DFT results

formula & case & theory & shortest Si–Ga separation, defect charge +2 [Å] & shortest Si–Ga separation, defect charge 0 [Å] & shortest Si–Ga separation, defect charge -2 [Å] \\
\hline
luzonite Ga0.75Al0.25As & Si_{i} defect, ordered alloy & hybrid DFT (HSE06) & 2.64 & 2.27 & 2.31 \\